First-principles data

* Ni4YB (P6/mmm, hexagonal), ε_[11-20] = +3%, uniaxial: PBE density of states within about 0.4 eV of the Fermi energy 0.586 states/eV per atom
* Ga3Al3N4As2 (Amm2, orthorhombic): r2SCAN density of states within about 0.4 eV of the Fermi energy 0.212 states/eV per atom
* MoNb3S7Se (P3m1, trigonal), +1% (0001) biaxial strain: GFN1-xTB (tight binding) density of states within about 0.4 eV of the Fermi energy 0.746 states/eV per atom, E_strained − E_unstrained 1.768 meV atom⁻¹, average in-plane stress (tensile positive) 1.408 GPa
* Ti4Cu3O12 (Im-3, cubic): r2SCAN+rVV10 density of states within about 0.4 eV of the Fermi energy 0.301 states/eV per atom
* half-Heusler AuLiSb: LDA density of states within about 0.4 eV of the Fermi energy 0.392 states/eV per atom
* AlCoNb (Amm2, orthorhombic), ε_[010] = -0.5%, uniaxial: PBE density of states within about 0.4 eV of the Fermi energy 0.941 states/eV per atom
* ScB12 (Fm-3m, cubic): revPBE density of states within about 0.4 eV of the Fermi energy 0.080 states/eV per atom
* orthorhombic LaTiO3 (Pnma), -0.75% biaxial strain in the (001) plane: PBEsol (remark: doubtful: the average over energy may be far from the value at the Fermi level itself, and can even change the other way) density of states within about 0.4 eV of the Fermi energy 0.429 states/eV per atom
* Re2Mo2SSe7 (P3m1, trigonal): rev-vdW-DF2 density of states within about 0.4 eV of the Fermi energy 0.581 states/eV per atom
* NbTi7C4 (R3m, rhombohedral): PBE density of states within about 0.4 eV of the Fermi energy 0.571 states/eV per atom
* ζ-Fe2N-type W2C, -2.4% (001) biaxial strain: PW91 density of states within about 0.4 eV of the Fermi energy 0.470 states/eV per atom
* AlV2 (P42/mnm, tetragonal): PBE density of states within about 0.4 eV of the Fermi energy 1.005 states/eV per atom